[an independent-particle absorption spectrum (r2SCAN, shifted to G0W0's gap)] beta-ZnB4O7, gap: G0W0, wavelength: 193, thickness: 500: calculated absorption onset relative to the band gap = 0.75 eV, n(193 nm) = 1.77, Δn(193 nm) = 0.027
[an independent-particle absorption spectrum (r2SCAN, shifted to HSE06's gap)] BaSrZrNbO6 [R-3], gap: HSE06, wavelength: 589, thickness: 500: calculated absorption onset relative to the band gap = 0.29 eV, n(589 nm) = 2.58, Δn(589 nm) = 1.029